DD-RSH-CAM predicts that Er on In's site in ZnInGaO4 in R3m (remark: not converged with the cell's size; the carriers may be the host's own; a charge may not be stable) has an emission linewidth at 300 K for electron capture by the +1 charge state of 0.68 eV.
hybrid DFT (HSE06) predicts that strontium replacing titanium in rhombohedral BaTiO3 has an emission linewidth at 300 K for electron capture by the -1 charge state of 0.75 eV.
DD-RSH-CAM gives interstitial molybdenum in cubic Dy2O3 (remark: a lower state may be missing; this method missed its lab check on levels) a full width at half maximum of the emission band at 300 K for hole capture at charge +2 of 0.63 eV.
hybrid DFT (HSE06) gives ruthenium replacing indium in ordered In0.125Al0.875N in Cm, #8 (alloy with an ordered atomic arrangement) a full width at half maximum of the emission band at 300 K for hole capture at charge 0 of 0.57 eV.
DD-RSH-CAM gives manganese replacing gallium in α-Ga2O3 in R-3c, #167 (remark: this method missed its lab check on levels) an emission linewidth at 300 K for electron capture by the +1 charge state of 0.86 eV.
DD-RSH-CAM gives interstitial Si in zinc-blende AlAs in F-43m (remark: a lower state may be missing; a charge may not be stable; this method missed its lab check on levels) a full width at half maximum of the emission band at 300 K for hole capture at charge +1 of 0.34 eV.
hybrid DFT (HSE06) gives W on Sc's site in ScAl7N8 in Cm (an ordered alloy) an emission linewidth at 300 K for electron capture by the +2 charge state of 0.65 eV.
DD-RSH-CAM predicts that lithium replacing silicon in 4H-SiC in P6_3mc, #186 (2a site, CN = 4 (C), d_avg = 1.88 Å) (remark: a charge may not be stable) has a full width at half maximum of the emission band at 300 K for hole capture at charge -2 of 0.42 eV.
hybrid DFT (HSE06) predicts that Ta on B's site in Al7BN8 in Cm (an ordered alloy) has a full width at half maximum of the emission band at 300 K for hole capture at charge +1 of 0.66 eV.
DD-RSH-CAM gives zirconium replacing aluminum in wurtzite AlN (remark: this method missed its lab check on levels) a full width at half maximum of the emission band at 300 K for hole capture at charge 0 of 0.64 eV.
DD-RSH-CAM predicts that interstitial tungsten in CaF2 in Fm-3m, #225 (remark: a lower state may be missing; this method missed its lab check on levels) has an emission linewidth at 300 K for electron capture by the +4 charge state of 0.85 eV.
DD-RSH-CAM predicts that Cu on Zn's site in wurtzite ZnO in P63mc (remark: this method missed its lab check on levels) has an emission linewidth at 300 K for electron capture by the +1 charge state of 0.60 eV.
hybrid DFT (HSE06) gives tungsten replacing zinc in zinc-blende ZnSe in F-43m, #216 an emission linewidth at 300 K for electron capture by the +2 charge state of 0.34 eV.
hybrid DFT (HSE06) predicts that interstitial H in rutile TiO2 in P42/mnm (remark: not checked against measurements) has a full width at half maximum of the emission band at 300 K for hole capture at charge 0 of 0.63 eV.
DD-RSH-CAM predicts that magnesium on a lattice site in C in Fd-3m, #227 has a full width at half maximum of the emission band at 300 K for hole capture at charge -2 of 0.30 eV.
DD-RSH-CAM gives Si on O's site in hexagonal La2O3 in P-3m1 (on the 2d site with 4 La + 3 O neighbours at a mean 2.60 Å) (remark: an unsure finite-size correction; a charge may not be stable) a full width at half maximum of the emission band at 300 K for hole capture at charge +5 of 0.56 eV.